## Ba3Cu2P4Zn2 (space group P-3m1, no. 164)
DFT (r2SCAN) results
shear modulus G: 41.2 GPa
E: 102 GPa
ν: 0.23
calculated density: 5.26 g/cm3
bulk modulus B: 63.9 GPa
elastic anisotropy (universal index): 0.10

## Mo5TiV2 (space group I4/mmm, no. 139)
DFT (r2SCAN) results
shear modulus G: 68.3 GPa
E: 187 GPa
ν: 0.37
calculated density: 8.75 g/cm3
bulk modulus B: 235 GPa
elastic anisotropy (universal index): 0.97